Simulation summary

We ran r2SCAN-D4//ωB97X-D3(BJ) on the gas-phase reaction CoCp(CO) + cyclo[NHSiH2NHSiH2] → CoH(cyclo[NSiH2NHSiH2])Cp(CO) (second reactant: a molecular model of a silazane ring of two Si; surface modeled: silicon nitride) (remark: not checked against measurements; a structure keeps a stray imaginary mode) and found that its enthalpy change from reactants to products at 298 K is -5.7 kJ mol⁻¹. When the gas-phase dissociation SiMe3(OPh)⁺ → SiMe3⁺ + OPh is calculated with ωB97M-V//ωB97X-D3(BJ) (remark: not checked against measurements), the dissociation energy (T = 0 K) is 2.60 eV. When a gain peak (mostly the umbrella of CH3 bonded to Si) in the infrared difference spectrum (after less before, reacting groups only, field normal to the surface, 20 cm-1 line width) of the step O-H* + SiMe3(NMe2) → O-SiMe3* + HNMe2 on hydroxylated α-Al2O3(0001) surface with 15.3 bridging OH groups per nm² (simulation cell of 1.4 nm²) is calculated with r2SCAN+rVV10 (remark: such values missed their lab check in r2SCAN+rVV10; the product may have lower forms), the harmonic frequency is 1251 cm^-1. When the gas-phase ion-pair formation e⁻ + SbH2(NCO) → SbH2⁺ + NCO⁻ + e⁻ is calculated with PBE0-D3(BJ)//ωB97X-D3(BJ) (remark: not checked against measurements), the thermodynamic energy threshold E_thr at 0 K is 8.47 eV.